DFT results

- free-standing (010) slab of monoclinic (P21/c) ZrO2 with 6 cation layers, adsorbate-free: r2SCAN+rVV10 (remark: the same calculation in HSE06 missed its lab check; the k-mesh can miss a band edge) ionisation energy I from bulk Ev (mean of top and bottom faces) 8.08 eV